{"formula": "hexafluorobutadiene adsorbed on bare monoclinic HfO2(001)", "case": "coverage 0.95 per nm², reacted: split into C4F4 (on Hf and O) and 2 × F (on Hf), 2 C-F bonds opened", "xc": "rev-vdW-DF2//r2SCAN+rVV10", "remark": "not checked against measurements; the surface is metastable, as it has a lower form; other products may be lower", "reactive adsorption energy from the gas (negative if exothermic) [eV]": -5.02}
{"formula": "amorphous In-Ga-Zn oxide (In:Ga:Zn = 2:1:2)", "case": "O atom (neighbours Zn at 1.90 Å (which has 4 O), In at 2.04 Å (6 O), In at 2.08 Å (5 O)), defect-free, quenched sample 5, 1 eV broadening, energy scale calibrated to ZnO's measured peak", "xc": "r2SCAN with half a core hole", "remark": "not checked against measurements; a learned potential made the glass", "O K-edge XAS peak cross-section (1st of 4 peaks) [Mb]": 1.00, "absolute height of the 2nd of 4 peaks in the oxygen K-edge absorption spectrum [Mb]": 0.97, "photoabsorption cross-section σ at the 3rd of 4 O K-edge peaks [Mb]": 0.88, "O K-edge absorption cross section at the 4th of 4 peaks [Mb]": 0.38}
{"formula": "MgF2 in its bulk form", "sg": "P42/mnm", "case": "etch reaction MgF2(s) + CH3CN(g) → MgF2(CH3CN)(g)", "xc": "HSE06-D3(BJ)//r2SCAN+rVV10", "remark": "only r2SCAN+rVV10 has a lab check's verdict", "energy change of the overall reaction per etched atom [eV]": 3.17}
{"formula": "amorphous mixed oxide of indium, gallium and zinc in the atomic proportions 1:2:1", "case": "O atom (bonded to 2 In, 1 Ga and 1 Zn; 2.54 Å from the defect) at interstitial H (charge +1; as a hydroxyl; nearest metals Zn at 2.4 Å, Ga at 2.5 Å, In at 2.7 Å, Zn at 2.8 Å and Zn at 2.9 Å)", "xc": "DFT-r2SCAN", "remark": "not checked against measurements; a learned potential made the glass; without the cell's charged background, about 0.2 eV higher per unit of positive charge; with the core hole its sign may differ", "initial-state chemical shift of the O 1s binding energy from its mean in the defect-free film [eV]": -0.01, "O 1s binding energy shift in the initial-state approximation, relative to the same atom without the defect [eV]": -0.21}
{"formula": "step SiH2I2* → SiH2I* + I* on I-precovered CoSi(100) (Co/Si termination, 5.1 I nm⁻²)", "case": "A = 1.17 nm²", "xc": "harmonic transition-state theory on RPBE//rev-vdW-DF2", "remark": "it may split as it lands; the layer rearranges into a higher form than its reference, and a lower one may exist; the search may have missed a lower arrangement of the layer; only an estimate, as no saddle converged; the reactant is unbound in this method, so this means little", "log10(kf/s⁻¹) at 200 °C": -16.2, "log10(kf/s⁻¹) at 300 °C": -11.4, "log10(kf/s⁻¹) at 400 °C": -7.9}
{"formula": "amorphous mixed oxide of indium, gallium and zinc in the atomic proportions 2:3:1", "case": "O atom (bonded to 1 In and 2 Ga; 3.42 Å from the defect) at an O vacancy (charge +2; the missing O was bonded to 1 In and 2 Ga; nearest metals In at 2.0 Å, Ga at 2.3 Å, Ga at 2.5 Å, Ga at 3.5 Å and Ga at 3.7 Å)", "xc": "LAK on r2SCAN geometries", "remark": "such values missed their lab check; a learned potential made the glass; includes a lasting rearrangement of the glass", "nuclear quadrupole coupling constant C_Q of ¹⁷O [MHz]": 5.53}
{"formula": "fully H-terminated diamond (111), i.e. one H atop each top-layer C", "case": "ordered monolayer of the alkyne C20H38 (C-H* + R-C≡CH → C-CH=CHR*, R = octadecyl), coverage 4.56 molecules nm⁻², 1 per surface cell", "xc": "optB88-vdW on rev-vdW-DF2 geometries", "remark": "not checked against measurements", "energy of reaction per attached molecule starting from the unfunctionalised substrate and the gas (negative if downhill) [eV]": -3.29}
{"formula": "free-standing (001) slab of polar orthorhombic (Pca21) Hf0.5Zr0.5O2 with 6 cation layers", "case": "c as polar axis, alternating Hf and Zr planes, 1×2 cell, positive face terminated by 2 OH⁻ and negative face by 2 H⁺, 2 In for Hf with 1 O vacancy per cell of 53 Å², dopants in the outermost cation layer on the positive side", "xc": "r2SCAN+rVV10", "remark": "not checked against measurements; includes a lasting rearrangement of the host; sensitive to the arrangement of H; the k-mesh can miss a band edge", "surface ionization energy at the positive end of the polarization [eV]": 7.41, "IP (P⁻ surface) [eV]": 5.76, "EA (positive polar face) [eV]": 3.99, "Eea (negatively polarised face) [eV]": 2.34, "calculated energy band gap (counting any surface states) [eV]": 3.42}
{"formula": "bcc Mo Σ13 (510)[001] symmetric tilt grain boundary containing Y", "case": "one segregated atom for every 0.76 nm² of boundary", "xc": "DFT-r2SCAN", "remark": "this method missed its lab check", "solute binding energy at the most stable site relative to a substitutional site in bulk Mo, negative if bound [eV]": -2.25}
{"formula": "wurtzite Al0.75Sc0.25N with 4.17% of the anions replaced by P", "case": "zero stress, single Al36Sc12P2N46 SQS, lowest-energy unconstrained switching path found, 48 f.u. reversed", "xc": "DFT (LDA)", "remark": "not checked against measurements", "barrier height for polarization switching [meV per formula unit]": 78.0}
{"formula": "beta-gallium oxide", "sg": "C2/m", "case": "Sr substituting for Ga (Sr_Ga), charge +2, spin 3/2, on the Ga site with 6 O at a mean 2.00 Å, about Cs symmetry, nucleus: O with 2 Ga at 1.88 to 2.04 Å and 1 Sr at 2.39 Å, with the most spin, mean of 2 alike", "xc": "DFT-HSE06", "remark": "a lower, rearranged state exists; a state with opposed spins is lower; the ground state is unsure", "PAW-sphere p spin population of the atom [electrons]": 0.485}
{"formula": "clean InAs(001)-β2(2×4)", "case": "neutral Sb atom on As's site, 2.96 nm² cell", "xc": "HSE06-D3(BJ)//r2SCAN+rVV10", "remark": "r2SCAN+rVV10 missed its lab check", "E_seg(L7→L1), negative for favourable segregation [eV]": -0.32, "segregation energy from the seventh atomic layer to the third atomic layer (a fourfold site) (negative if favourable) [eV]": -0.28, "segregation energy from the seventh atomic layer to the third atomic layer (a threefold site next to one anion) (negative if favourable) [eV]": -0.41, "energy change on moving the atom from the seventh to the fifth atomic layer, negative if favourable [eV]": -0.13}